Calculated properties

crystal, system, method, remark, g(EF) for cation layer 1 [per eV per cation], g(EF) for cation layer 2 [per eV per cation], g(EF) for cation layer 3 [per eV per cation], g(EF) for cation layer 4 [per eV per cation], g(EF) for cation layer 5 [per eV per cation], g(EF) for cation layer 6 [per eV per cation]
short-circuited Mo(110)/wurtzite Al0.67Sc0.33N(0001)/Mo(110) capacitor, "8 cation planes thick, ordered alloy with zigzag chains of the rarer cation, bcc Mo strained to fit the film, abrupt single-domain model, polarized from bottom to top, with one N vacancy in the layer of cation plane 3 from the bottom, one per 83 Å², neutral cell, planes counted from the interface that the polarization points away from", r2SCAN+rVV10, not checked against measurements, 0.048, 0.0080, 0.0013, 0.00021, 0.00029, 0.0013